DFT results

- MgAu8Ga2 (space group C2/m): PBEsol lowest Γ-point phonon frequency excluding acoustic modes (imaginary reported as negative) 32.20 cm^-1